Simulation summary

- As1 B4 N2 P1 in R3m: TM (remark: doubtful: it includes the strain energy of another functional's geometry) formation energy -0.1 eV per atom
- Ca-La-Sc compound Ca2LaSc in P4mm: DFT-PBEsol calculated band gap 0.0 eV
- As2 La6 S1 Se3 in C2: r2SCAN+D4+SOC density of states within about 0.4 eV of the Fermi level 0.478 states/eV per atom
- Zn-Pt-Sn compound ZnPtSn in F-43m: DFT-PBEsol volume 19 Å³ per atom
- zirconium titanium vanadium germanide (Zr3TiV4Ge4) in I4mm: DFT-r2SCAN density of states within about 0.4 eV of the Fermi level 0.491 states/eV per atom
- titanium chromium nitride (Ti2CrN) in P-3m1: PET-OMat-S (machine-learned potential) elastic constant C11 -100.2 GPa, elastic constant C12 483.9 GPa, elastic constant C13 103.1 GPa, elastic constant C33 315.1 GPa, elastic constant C44 16.21 GPa, highest zone-centre vibration of the computed cell 550.0 cm⁻¹
- cadmium mercury zinc telluride (Cd4HgZnTe6) in P3m1: r2SCAN+SOC volume 34 Å³ per atom
- potassium palladium sulfide (K2PdS2) in Cmc21: DFT-r2SCAN lattice constant a 3.625 Å, lattice constant b 11.57 Å, lattice constant c 11.88 Å, density 3.317 g/cm³, mean distance to the nearest neighbour 2.701 Å, mean distance from Pd to its 4 nearest neighbours 2.383 Å
- yttrium indium copper oxide (Y2InCu3O6) in C2/m, pressurized to 12 GPa: DFT-HSE06 calculated smallest direct gap 3.518 eV
- Mg2 S4 Se1 Te1 Zn4 in P3: DFT-PBEsol electron effective mass 0.16 electron masses
- titanium tin tantalum selenide (TiSnTaSe6) in P3m1, under biaxial strain of -2% in the (10-10) plane: HSE06+D3(BJ) volume 21 Å³ per atom
- cubic GaSb, [110]–[001] shear strain: +6.75%: DFT-r2SCAN lowest optical phonon at the zone centre (negative if imaginary) 213.1 cm⁻¹